Calculated properties

hydroxylated monoclinic ZrO2(001), with 7.5 bridging OH per nm², etch step *Zr + *OH + HF(g) → *Zr-F + H2O(g) (HF turning OH into H2O), 1.07 nm² cell by r2SCAN+rVV10 (remark: not checked against measurements; a better way to the gas may need less) -> desorption energy of the gaseous product 0.60 eV
In-Ga-Zn oxide (amorphous, 10:1:1 metal atomic ratio), In atom (bonded to 5 O; 3.56 Å from the defect) at an O vacancy holding one H (charge +1; as H on metal; the missing O was bonded to 2 In and 1 Ga; nearest metals Ga at 2.0 Å, In at 2.4 Å, In at 2.7 Å, In at 3.1 Å and In at 3.3 Å) by r2SCAN (remark: not checked against measurements; a learned potential made the glass; without the cell's charged background, about 0.2 eV higher per unit of positive charge; with the core hole its sign may differ) -> initial-state In 1s binding-energy shift (relative to its element's mean in the defect-free film) -0.17 eV, initial-state In 1s binding-energy shift (relative to the same atom without the defect) 0.05 eV
clean (0001) facet of α-Al2O3, reaction Al(CH3COO)2* + CH3COOH(g) → Al(CH3COO)3* + H* (on O) at a top Al atom (originally bonded to 3 O), surface unit cell of 1.37 nm² by r2SCAN+rVV10 (remark: not checked against measurements; a state may be metastable) -> reaction energy of the ligand's uptake -2.48 eV
In on Ta's site in amorphous Ta2N, mean over sites by r2SCAN (remark: a learned potential made the glass) -> Bader charge of In 0.19 e, Bader volume of In 18.2 Å³, magnetic moment of In 0.0 μB, distance from In to its nearest atom 2.42 Å
otherwise H-passivated Si(110) surface, reaction Si2H6(g) → Si2H5* + H* (dissociative adsorption) at two top atoms that surface each other across a trough (bare Si and bare Si), surface cell area 1.25 nm² by HSE06-D3(BJ)//r2SCAN+rVV10 (remark: not checked against measurements) -> adsorption energy before reaction (negative if bound) -0.42 eV, reaction energy (from the separated reactants to the product) -2.67 eV
RbC8 (space group Fddd), r2SCAN structure, axes a < b < c by LAK + Boltzmann transport with a constant mean free path (remark: the same calculation in r2SCAN missed its lab check; so anisotropic that a polycrystal's value can lie far from the mean) -> apparent carrier density from the size of the mean Hall coefficient at 295 K 2.31 ×10²² cm⁻³, Hall mobility at 295 K per nm of mean free path 1.19 cm²/(V s)
[VF(OH)(H2O)4]+ in aqueous media, octahedral, S = 1 by ωB97M-V/SMD//B3LYP-D4 with 12 explicit outer waters -> total intrinsic atomic orbital charge on the outer waters 0.40 e
NH3* → NH2* + H* on Mo(110) precovered with 1.7 (CH3)3CN/nm², 1.75 nm² surface supercell by harmonic transition-state theory on rev-vdW-DF2 (remark: this method missed its lab check on clean surfaces' barriers) -> log10 of the forward rate constant in s⁻¹ (200 °C) 6.6, log10 of the forward rate constant in s⁻¹ (300 °C) 7.6, log10 of the forward rate constant in s⁻¹ (400 °C) 8.3, log10 of the backward rate constant in s⁻¹ (300 °C, per site at unit coverages) -1.2
4H-SiC, Ta_i, 4H polytype, charge 0, spin 1/2, about C3v symmetry, nucleus: Ta with 6 C at 2.19 to 2.36 Å and 6 Si at 2.25 to 2.48 Å, part of the defect and with the most spin by PBEsol on HSE06 geometries (remark: transition-metal guests' couplings missed their lab check; the orbital term is left out, and may be large; the isotropic part lacks core polarization) -> axial ¹⁸¹Ta hyperfine coupling b (A∥ = a + 2b) 28.5 MHz
β-Si3N4 (space group P63/m), P on N's site, 6h N site, neutral, P relaxed off the site, averaged over directions by HSE06 (partly with r2SCAN force constants) + T-matrix and Boltzmann transport (remark: the same calculation in r2SCAN missed its lab check; may not be converged in the phonon mesh; this method makes the pure crystal's conductivity far too high) -> lattice thermal conductivity at 300 K (1e17 defects/cm³) 204 W/(m K), lattice thermal conductivity at 300 K (1e18 defects/cm³) 201 W/(m K), lattice thermal conductivity at 300 K (1e19 defects/cm³) 177 W/(m K), lattice thermal conductivity at 300 K (1e20 defects/cm³) 104 W/(m K), lattice thermal conductivity at 300 K (1e21 defects/cm³) 43.5 W/(m K)
amorphous SiO2 with 4.1 OH/nm², reaction [C2H3O2]* + Ru(EtCp)(dmpd) → dmpd* + [C2H3O2]Ru(EtCp)* (Ru(EtCp)(dmpd) = (2,4-dimethylpentadienyl)(ethylcyclopentadienyl)ruthenium) at a full inhibitor layer of acetic acid (bound by AcOH + OH* → C2H3O2* + H2O; 3.4 per nm²), 1.45 nm² surface unit cell by rev-vdW-DF2//r2SCAN+rVV10 (remark: not checked against measurements; a higher saddle may lie on the way; from a constrained structure, not a true saddle; one patch of a glass that a learned potential made; the slab has a lower form) -> transition-state energy (relative to the separated reactants) 2.43 eV
initially bare NiAl(110), after adsorbing 4.3 N per nm², reaction NH3(g) → N(surface) + 3/2 H2(g), 0.92 nm² cell by RPBE//r2SCAN+rVV10 (remark: r2SCAN+rVV10 missed its lab check; a rebuilt layer, which a real surface needn't reach) -> mean reaction energy (from zero up to this coverage) 1.07 eV
HCl adsorbed on fluorinated anatase TiO2(101), with 5.2 terminal F and 5.2 bridging F per nm², coverage 0.86 per nm², intact by r2SCAN+rVV10 (remark: not checked against measurements) -> adsorption energy (negative if bound) -0.21 eV
silicon atom replacing sulfur in a free-standing 1T-SnS2 monolayer by r2SCAN+rVV10 (remark: such values missed their lab check) -> transition level above valence band (-1/-2) 2.48 eV, transition level below conduction band (-1/-2) -0.53 eV, transition level relative to the vacuum level (-1/-2) -4.63 eV
SiO2 on Si(001) under 1.5% biaxial tension, Si dangling bond (backed by three Si, a model of the Pb1 centre) near the interface, depth in Si = 1.1 Å, relative to interface 1 by HISS (remark: one site in one model; shallow levels aren't counted) -> stable charge with the Fermi level at the VBM of Si 1 e, stable charge with the Fermi level at the CBM of Si 0.00 e
N_O in amorphous In-Ga-Zn-O (In:Ga:Zn = 5:1:6), O site, original bond lengths 1.82 Å (Ga), 2.15 Å (In), 2.16 Å (In) by r2SCAN (remark: a learned potential made the glass; not checked against measurements, and a related check on crystals missed; the RPA puts such levels lower in energy; one site in one model; may include the glass's own relaxation) -> transition level below conduction band (+1/-1) 0.07 eV